First-principles data

zuktamrurite (FeP2) by DFT-PBE (remark: doubtful) → hole effective mass (harmonic mean over directions) 1.705 m_e
trigonal ordered In0.5Al0.5N (P3m1, #156) by DFT (LDA) → hole effective mass (harmonic mean over directions) 0.436 m_e, G_VRH 79.49 GPa, modulus of elasticity (Hill average) 205.9 GPa, elastic stiffness c11 271.7 GPa, elastic stiffness c12 111.3 GPa
trigonal ordered Ga0.5Al0.5P (P3m1, #156) by MS2 → hole effective mass (harmonic mean over directions) 0.344 m_e
monoclinic ordered GaAl0.5In0.5S3 (Cm, #8) by DFT-PBE (remark: doubtful) → hole effective mass (harmonic mean over directions) 1.068 m_e
rhombohedral SrTiO3 (R3m, #160) by LDA (VWN) (remark: doubtful) → hole effective mass (harmonic mean over directions) 1.133 m_e
monoclinic ordered Hf0.5Ti0.5GeO4 (Cm, #8) by DFT-PBE (remark: doubtful) → hole effective mass (harmonic mean over directions) 6.622 m_e
orthorhombic InOH (Fddd, #70), lattice fixed to that of InOF by r2SCAN+D3(BJ)-ATM → hole effective mass (harmonic mean over directions) 1.320 m_e
ZnIn2Se4 (I-4) by DFT-PBE → hole effective mass (harmonic mean over directions) 0.266 m_e
orthorhombic Ga2In3AlN6 (Pmm2, #25), under 4 GPa by DFT-PBEsol (remark: doubtful: the gap is so narrow that the bands may be inverted) → hole effective mass (harmonic mean over directions) 0.574 m_e
monoclinic Al6P5As (Cm, #8), lattice fixed to that of Ga6P5As by DFT-PBEsol → hole effective mass (harmonic mean over directions) 0.357 m_e
tetragonal ordered Hf0.5Zr0.5S2 (I41/a, #88) by DFT-PBE → hole effective mass (harmonic mean over directions) 0.509 m_e
β-GaSe (P63/mmc, #194), (0001) biaxial strain, ε = +1.2% by PBEsol+D3(BJ) → hole effective mass (harmonic mean over directions) 0.143 m_e [experiment: unstrained GaSe (hexagonal, P63/mmc): hole mass = 0.8 m_e (in the basal plane)]
Zn3O2S (Imm2), at 12 GPa by DFT-PBEsol (remark: doubtful) → hole effective mass (harmonic mean over directions) 0.338 m_e
trigonal In2AlN3 (P3m1, #156), (0001) biaxial strain, ε = +1% by AM05 → hole effective mass (harmonic mean over directions) 0.224 m_e
monoclinic Ag2PbO2 (C2/c, #15) by DFT-PBE (remark: doubtful) → hole effective mass (harmonic mean over directions) 1.026 m_e
AgBP2S6, sheet, +1.5% biaxial strain in its plane by DFT-PBE → hole effective mass (harmonic mean over directions) 0.968 m_e, ΔE vs. the undeformed cell 2.921 meV/atom, average in-plane stress σ2D (+ tensile, − compressive) 0.893 N/m
monoclinic Pb7Bi4Se13 (C2/m, #12), -0.5% [100] uniaxial strain by DFT-PBEsol → hole effective mass (harmonic mean over directions) 1.010 m_e, ΔE vs. the undeformed cell 0.090 meV/atom, uniaxial stress (tension positive) -0.195 GPa
monoclinic MgZn2O3 (Cm, #8), +1.6% [100] uniaxial strain by DFT (LDA) → hole effective mass (harmonic mean over directions) 0.674 m_e
MgSc2O4 (I4/mmm) by LAK → hole effective mass (harmonic mean over directions) 1.090 m_e
rhombohedral ordered Mg0.5Cd0.5Ge0.5Si0.5O3 (R3, #146) by r2SCAN+rVV10 → hole effective mass (harmonic mean over directions) 1.989 m_e
rhombohedral BAlAsSb (R3m, #160) by PBE+D3 → hole effective mass (harmonic mean over directions) 0.214 m_e, G_VRH 55.16 GPa, modulus of elasticity (Hill average) 133.7 GPa, elastic stiffness c11 155.7 GPa, elastic stiffness c12 35.87 GPa
orthorhombic Ba2BiTaO6 (Pmm2, #25) by rev-vdW-DF2 (remark: doubtful) → hole effective mass (harmonic mean over directions) 1.131 m_e
La2CdSnO6 (P21/c) by DFT-PBEsol (remark: doubtful) → hole effective mass (harmonic mean over directions) 1.032 m_e
monoclinic ordered GeS0.25Se0.75 (Pm, #6), under 3 GPa by rev-vdW-DF2 (remark: doubtful) → hole effective mass (harmonic mean over directions) 0.357 m_e
monoclinic NaAgAl2S4 (C2/m, #12), under 1 GPa by DFT-PBE (remark: doubtful) → hole effective mass (harmonic mean over directions) 0.655 m_e
tetragonal Mg2TiO4, (001) biaxial strain, ε = -1.5% by DFT-r2SCAN → hole effective mass (harmonic mean over directions) 1.971 m_e
cubic BaCl2 (Fm-3m), +0.5% uniaxial strain along [001] by DFT-PBEsol (remark: doubtful) → hole effective mass (harmonic mean over directions) 1.123 m_e
orthorhombic ordered PbS0.25Se0.25Te0.5 (Pmm2, #25), (001)-plane biaxial strain: +1.6%, cell clamped out of plane by DFT-PBEsol → hole effective mass (harmonic mean over directions) 0.111 m_e
rhombohedral ScZnInO4 (R3m, #160) by mBJ → hole effective mass (harmonic mean over directions) 2.063 m_e
hexagonal InAlO3 (P63/mmc, #194) by r2SCAN+rVV10 → hole effective mass (harmonic mean over directions) 1.473 m_e
monoclinic YScAlN3 (C2/m, #12), under 1.5 GPa by SCAN → hole effective mass (harmonic mean over directions) 0.423 m_e
monoclinic ordered MgIn0.5Al1.5O4 (Cm, #8) by DFT-PBEsol → hole effective mass (harmonic mean over directions) 3.735 m_e